Formula & Space group & Method & Remark & Result \\
\hline
CsHf(OH)5 & P-1, triclinic & HSE06 & - & calculated minimum vertical gap between the valence and conduction bands 6.51 eV; bandgap calculated with spin–orbit coupling (SOC) 6.43 eV \\
tetragonal LiErO2 & - & r2SCAN & 4f levels left out & calculated minimum vertical gap between the valence and conduction bands 5.07 eV \\